Simulation summary

When Mg3Cd3S4Se2 (P3m1, trigonal) (+3% biaxial strain in the (0001) plane, other dimensions held) is calculated with PBEsol+D3, the direction-averaged hole mass mh (harmonic mean) is 0.486 m₀.

When Sc4In3N7 (I4/mmm, tetragonal) (-0.5% biaxial strain in the (001) plane) is calculated with DFT-PBEsol, the direction-averaged hole mass mh (harmonic mean) is 0.478 m₀, the ΔE vs. the undeformed cell is 0.761 meV/atom and the average in-plane stress (σxx + σyy)/2 (tensile > 0) is -1.910 GPa.

We ran HSE06+D3(BJ) on C8H22N2O20 (P-1, triclinic) (at 3 GPa) (remark: doubtful) and found that its direction-averaged hole mass mh (harmonic mean) is 2.425 m₀.

When C24H14N2O2S2 (P21/c, monoclinic) is calculated with HSEsol (remark: doubtful), the direction-averaged hole mass mh (harmonic mean) is 3.986 m₀.

When MgCd2Zn4Te7 (R3m, rhombohedral) is calculated with DFT-r2SCAN, the direction-averaged hole mass mh (harmonic mean) is 0.316 m₀.

When Pb4CdS4Se (R3m, rhombohedral) (on the lattice of Pb4GeS4Se) is calculated with DFT-PBEsol, the direction-averaged hole mass mh (harmonic mean) is 0.193 m₀.

When SnSi5C6 (P-4m2) is calculated with DFT (LDA) (remark: doubtful), the direction-averaged hole mass mh (harmonic mean) is 0.621 m₀.

We ran DFT-HSE06 on post-aragonite CaCO3 (remark: doubtful) and found that its direction-averaged hole mass mh (harmonic mean) is 1.399 m₀.

We ran rVV10 on PSiF7 (P-1, triclinic) (remark: doubtful) and found that its direction-averaged hole mass mh (harmonic mean) is 8.952 m₀.

When C13H10N4O5 (C2, monoclinic) is calculated with rVV10 (remark: doubtful), the direction-averaged hole mass mh (harmonic mean) is 3.398 m₀.

We ran BEEF-vdW on ordered Ag2CdSn0.5Ge0.5S4 (Pm, monoclinic) (at 4.5 GPa) and found that its direction-averaged hole mass mh (harmonic mean) is 0.433 m₀.

When MgBi2O4 (C2/m, monoclinic) (at 4.5 GPa) is calculated with GAM, the direction-averaged hole mass mh (harmonic mean) is 0.924 m₀.